With LAK on r²SCAN geometries, we obtain for a Zn atom (bonded to 4 O; 2.65 Å from the defect) at interstitial H (charge -1; as H on metal; nearest metals Zn at 1.7 Å, Zn at 1.7 Å, Zn at 2.6 Å, Zn at 2.6 Å and Zn at 2.7 Å) in non-crystalline In-Zn oxide of metal composition In:Zn = 1:3 (remark: such values missed their lab check; a learned potential made the glass; usually not the lowest form at this charge) a quadrupole coupling C_Q of ⁶⁷Zn of 28.2 MHz.

Calculations on a Zn atom (bonded to 4 O at 1.95 to 2.06 Å) in amorphous In-Ga-Zn oxide (In:Ga:Zn = 2:1:1) (defect-free, quenched sample 3) with HSE06 on r²SCAN geometries (remark: such values missed their lab check; a learned potential made the glass) yield a quadrupole coupling C_Q of ⁶⁷Zn of -20.3 MHz.

With HSE06 on r²SCAN geometries, we obtain for a Zn atom (bonded to 4 O; 3.96 Å from the defect) at interstitial H (charge -1; as H on metal; nearest metals Zn at 1.6 Å, Zn at 1.8 Å, Zn at 2.8 Å, Zn at 3.2 Å and Ga at 3.3 Å) in non-crystalline Ga-Zn oxide of metal composition Ga:Zn = 1:2 (remark: such values missed their lab check; a learned potential made the glass; usually not the lowest form at this charge; includes a lasting rearrangement of the glass) a quadrupole coupling C_Q of ⁶⁷Zn of 15.9 MHz.

With HSE06 on r²SCAN geometries, we obtain for a Zn atom (neighbours O at 1.86, 1.94, 2.08 and 2.11 Å; nearest metal In at 3.02 Å; 2.69 Å from the defect) at an O vacancy (charge +2; the missing O was bonded to 1 In, 1 Ga and 1 Zn; nearest metals In at 2.6 Å, Zn at 2.7 Å, Zn at 2.8 Å, Ga at 2.9 Å and In at 3.1 Å) in amorphous InGaZnO4 (cooled at 270 K/ps) (remark: such values missed their lab check; a learned potential made the glass; includes a lasting rearrangement of the glass) a quadrupole coupling C_Q of ⁶⁷Zn of 44.6 MHz and a field-gradient asymmetry η of 0.69.

With DFT (r2SCAN), we obtain for a Zn atom (bonded to 5 O; 2.66 Å from the defect) at interstitial H (charge -1; as a hydroxyl; nearest metals Ga at 2.3 Å, In at 2.4 Å, Zn at 2.7 Å, In at 2.7 Å and Zn at 2.8 Å) in amorphous In-Ga-Zn-O (In:Ga:Zn = 2:1:2) (remark: such values missed their lab check; a learned potential made the glass; it may ionize in a larger cell; metals trap two of the electrons, and in HSE06 such forms are almost never as stable as charge +1) a quadrupole coupling C_Q of ⁶⁷Zn of -17.2 MHz and a field-gradient asymmetry η of 0.82.

With HSE06 on r²SCAN geometries, we obtain for a Zn atom (bonded to 4 O; 2.78 Å from the defect) at interstitial H (charge +1; as a hydroxyl; nearest metals In at 2.5 Å, In at 2.7 Å, In at 2.7 Å, Zn at 2.8 Å and Zn at 3.0 Å) in amorphous In-Ga-Zn oxide (In:Ga:Zn = 5:1:6) (remark: such values missed their lab check; a learned potential made the glass) a quadrupole coupling C_Q of ⁶⁷Zn of 24.3 MHz.

Calculations on a Zn atom (bonded to 4 O; 3.90 Å from the defect) at an O vacancy (charge +2; the missing O was bonded to 1 In, 1 Ga and 2 Zn; nearest metals In at 2.4 Å, Zn at 2.5 Å, Zn at 2.8 Å, Ga at 3.0 Å and Ga at 3.3 Å) in amorphous In-Ga-Zn-O (In:Ga:Zn = 1:3:2) with DFT (r2SCAN) (remark: such values missed their lab check; a learned potential made the glass) yield a quadrupole coupling C_Q of ⁶⁷Zn of 22.7 MHz and a field-gradient asymmetry η of 0.29.

With LAK on r²SCAN geometries, we obtain for a Zn atom (bonded to 4 O; 2.45 Å from the defect) at an O vacancy (charge 0; the missing O was bonded to 1 In and 3 Zn; nearest metals In at 1.5 Å, Zn at 1.7 Å, Zn at 2.4 Å, Zn at 2.4 Å and In at 3.4 Å) in non-crystalline In-Zn oxide of metal composition In:Zn = 1:1 (remark: such values missed their lab check; a learned potential made the glass) a quadrupole coupling C_Q of ⁶⁷Zn of 29.6 MHz.

Calculations on a Zn atom (bonded to 4 O; to 5 O without the defect; 2.35 Å from the defect) at an O vacancy holding one H (charge -1; as H on metal; the missing O was bonded to 2 In and 2 Zn; nearest metals In at 1.7 Å, Zn at 1.9 Å, Zn at 2.0 Å, Zn at 2.6 Å and Zn at 3.3 Å) in amorphous In-Ga-Zn oxide (In:Ga:Zn = 1:1:2) with LAK on r²SCAN geometries (remark: such values missed their lab check; a learned potential made the glass; it may ionize in a larger cell; metals trap two of the electrons, and in HSE06 such forms are almost never as stable as charge +1; includes a lasting rearrangement of the glass) yield a quadrupole coupling C_Q of ⁶⁷Zn of 31.4 MHz.

Calculations on a Zn atom (bonded to 4 O; to 5 O without the defect; 2.36 Å from the defect) at interstitial H (charge +1; as a hydroxyl; nearest metals Ga at 2.3 Å, Ga at 2.3 Å, Zn at 2.4 Å, Zn at 2.5 Å and In at 2.6 Å) in amorphous In-Ga-Zn-O (In:Ga:Zn = 2:2:1) with HSE06 on r²SCAN geometries (remark: such values missed their lab check; a learned potential made the glass; includes a lasting rearrangement of the glass) yield a quadrupole coupling C_Q of ⁶⁷Zn of 23.5 MHz.

Calculations on a Zn atom (bonded to 4 O; to 5 O without the defect; 3.46 Å from the defect) at an O vacancy holding two H (charge +2; as one H on metal and a hydroxyl; the missing O was bonded to 1 In, 1 Ga and 2 Zn; nearest metals Ga at 1.8 Å, Zn at 2.1 Å, In at 2.5 Å, Zn at 2.9 Å and Zn at 3.5 Å) in amorphous In-Ga-Zn oxide (In:Ga:Zn = 4:2:3) with HSE06 on r²SCAN geometries (remark: such values missed their lab check; a learned potential made the glass) yield a quadrupole coupling C_Q of ⁶⁷Zn of 11.6 MHz.

Calculations on a Zn atom (bonded to 4 O at 1.94 to 1.99 Å) in amorphous In-Ga-Zn-O (In:Ga:Zn = 3:1:2) (pristine, quenched model 4) with LAK on r²SCAN geometries (remark: such values missed their lab check; a learned potential made the glass) yield a quadrupole coupling C_Q of ⁶⁷Zn of 11.7 MHz.